First-principles data

formula, theory, shortest bond from adsorbate C to surface Ir [Å], shortest bond from adsorbate O to surface Ir [Å], longest C-C bond length within the adsorbate [Å], longest C-O bond length within the adsorbate [Å]
CH3C(O)2CHC(CH)O adsorbed on Ir(100), rev-vdW-DF2, 2.05, 2.00, 1.55, 1.49